According to rev-vdW-DF2, the elementary step Ni(CH2CHCH2)2(ads) → Ni(CH2CHCH2)(CH2CCH2)(ads) + H(ads) on SiCl-precovered (8.6 nm⁻²) δ-Ni2Si(100) with Ni termination, indexed in the b < a < c setting (1.05 nm² surface supercell) (remark: this method missed its lab check on clean surfaces' barriers; the layer has a lower arrangement that the search missed; the surface itself rearranges; the layer rearranges into a higher form than its reference, and a lower one may exist; the barrier may be too low, as DFT didn't follow the whole path; the clean surface was searched harder than the layer; it binds differently on the clean surface) has an energy of the transition state less that on the clean surface, both relative to the gas of 6.24 eV.
According to binary-encounter-Bethe (BEB) theory on G0W0 levels//ωB97X-D3(BJ), gaseous Si(NMe2)3(OEt) (name: tris(dimethylamino)(ethoxy)silane) (remark: this method missed its lab check) has a peak total electron-impact ionization cross section of 36.9 Å².
At the RPBE//r2SCAN+rVV10 level, the etch step (*Ge)2(*GeH)GeF + HCl(g) → (*Ge)2GeClF + *GeH2 (HCl breaking the Ge-Ge dimer bond) on Ge(100)-(2×1), with one H on each dimer atom (1.28 nm² cell) (remark: r2SCAN+rVV10 missed its lab check on barriers) shows an activation barrier (from the adsorbed state) of 1.33 eV.
According to HISS, H interstitial in amorphous Ga-Zn-O (Ga:Zn = 2:1) (Δμ = 0 relative to ½H2, EF = CBM, sample 7 with 168 atoms) (remark: a learned potential made the glass; the activation energy is too high, to judge by measurements) has a lowest formation energy plus long-range migration barrier (charge +1) of 1.13 eV.
According to DFT (PBEsol), the band of the Hf-O stretch of OH bonded to Hf (one mode per cell) at the reacting site after the step O-H* + O-Hf(OH)3* → (O)2Hf(OH)2* + H2O (earlier: HfCl4 binds at O-H and loses Cl as HCl, then H2O replaces the grafted group's Cl with OH, releasing HCl (three times)) on hydroxylated α-Al2O3(0001) slab bearing 15.3 bridging OH per square nanometer of surface (1.4 nm² supercell) (remark: not checked against measurements; the product may have lower forms; rough, from few k-points) has an infrared intensity (per cell, summed over both in-plane directions) of 85 km/mol.
According to LC-ωPBE-D3(BJ)/SMD//B3LYP-D4, the oxidation of the Ge–Si bond in SiGe (modeled by the cluster GeH(SiH3)2-SiH3) by H2O2 combined with HF in aqueous solution (3 more explicit waters, c(etchant) = 1 mol/L, etchant preassembled, oxidation in multiple steps) (remark: this method missed its lab check) has a Gibbs energy of the reactant complex relative to the separated reactants (25 °C) of 22.1 kJ/mol, a Gibbs energy of the intermediate relative to the separated reactants (with the bond whole, 25 °C) of 116.5 kJ/mol, a Gibbs energy of the second transition state relative to the separated reactants (Ge-O forms, Ge-Si breaks, O-O breaks and 2 H transfers, 25 °C) of 143.7 kJ/mol and a Gibbs energy of the product complex relative to the separated reactants (25 °C) of -389.9 kJ/mol.
At the r2SCAN meta-GGA level, NiGe [Pnma] (MnP-type structure, axes b < a < c, in tension along [100], other stresses relaxed) shows a lowest phonon frequency (of the zone-centre optical modes, negative if imaginary, at 22.5% tensile strain) of 2.35 THz.
According to PBEsol ΔSCF on HSE06 geometries, an O atom (bonded to 2 Si at 1.65 to 1.66 Å with an angle of 144°; 5.8 Å from the defect's centre; 0.1 Å into the Si0.75Ge0.25 from the Si0.75Ge0.25/SiO2 interface at the channel's upper face) at interstitial H (charge 0; spin moment 1 μB; 1.4 Å into the amorphous SiO2 from the Si0.75Ge0.25/SiO2 interface at the channel's upper face) in a stack of HfO2 with an interfacial layer of SiO2 on Si0.75Ge0.25(001) strained to match silicon (remark: atoms' shifts narrowly missed their lab check; one small model of the interface; the alloy is an ordered stand-in; includes this model's interface dipole) has an initial-state part of the O 1s shift (relative to the mean line inside the amorphous SiO2 on the channel's upper face without the defect) of 0.06 eV and a final-state (screening) part of the O 1s shift (relative to the mean line inside the amorphous SiO2 on the channel's upper face without the defect) of -1.09 eV.